Calculated properties

r2SCAN-D4//ωB97X-D3(BJ) run on gas-phase dissociative ionization e⁻ + nacnac → CH3NC(CH3)CHC(CH3)NCH2 + H⁺ + 2 e⁻, parent molecule: the neutral radical of the N,N'-dimethyl-2,4-pentanediiminato ligand (remark: not checked against measurements) finished: thermochemical threshold energy at 0 K = 15.91 eV
r2SCAN-D4//ωB97X-D3(BJ) run on gas-phase dissociative ionization e⁻ + GaCl(OMe) → Ga(OMe) + Cl⁺ + 2 e⁻ (remark: not checked against measurements) finished: thermochemical threshold energy at 0 K = 15.38 eV
PBE0-D3(BJ)//ωB97X-D3(BJ) run on loss of O⁻ from TeO2F on gas-phase electron attachment to leave neutral TeOF (remark: not checked against measurements) finished: thermochemical threshold energy at 0 K = 1.10 eV
r2SCAN-D4//ωB97X-D3(BJ) run on gas-phase dissociative ionization e⁻ + RhMe(CO) → RhMe + CO⁺ + 2 e⁻ (remark: not checked against measurements; a ground state's spin is unsure) finished: thermochemical threshold energy at 0 K = 16.30 eV
B2GP-PLYP-D3(BJ)//ωB97X-D3(BJ) run on the gas-phase ion-pair formation e⁻ + SnF2(NH2)2 → SnF2(NH2)⁻ + NH2⁺ + e⁻ (remark: not checked against measurements) finished: thermochemical threshold energy at 0 K = 10.88 eV
PBE0-D3(BJ)//ωB97X-D3(BJ) run on the gas-phase dissociative ionization e⁻ + Et2S → CH3CH2S + C2H5⁺ + 2 e⁻, parent molecule: diethyl sulfide (remark: not checked against measurements) finished: thermochemical threshold energy at 0 K = 11.11 eV
PBE0-D3(BJ)//ωB97X-D3(BJ) run on gas-phase dissociative electron attachment e⁻ + ZrCl4(NCMe) → ZrCl4⁻ + MeCN, NCMe: acetonitrile (remark: not checked against measurements) finished: thermochemical threshold energy at 0 K = -0.87 eV
B2GP-PLYP-D3(BJ)//ωB97X-D3(BJ) run on the gas-phase dissociative ionization e⁻ + Ru(acac)(cod) → Ru(acac)⁺ + cod + 2 e⁻, acac: acetylacetonato, cod: 1,5-cyclooctadiene (remark: not checked against measurements) finished: thermochemical threshold energy at 0 K = 10.72 eV
B2GP-PLYP-D3(BJ)//ωB97X-D3(BJ) run on dissociative electron attachment to gas-phase BaI2 yielding BaI⁻ + I (remark: not checked against measurements) finished: thermochemical threshold energy at 0 K = 2.60 eV
r2SCAN-D4//ωB97X-D3(BJ) run on gas-phase dissociative ionization e⁻ + FeCp(SiH3)(CO) → FeCp(SiH3) + CO⁺ + 2 e⁻ (remark: not checked against measurements) finished: thermochemical threshold energy at 0 K = 15.64 eV
CCSD(T)//ωB97X-D3(BJ) run on gas-phase dissociative ionization e⁻ + Zn(allyl)Me → ZnMe + allyl⁺ + 2 e⁻ (remark: not checked against measurements) finished: thermochemical threshold energy at 0 K = 10.70 eV
B2GP-PLYP-D3(BJ)//ωB97X-D3(BJ) run on the gas-phase dissociative electron attachment e⁻ + LaO → La + O⁻ (remark: not checked against measurements; includes a large, rough spin-orbit shift; spin-contaminated; an atom's spin-orbit lowering may be too small) finished: thermochemical threshold energy at 0 K = 6.47 eV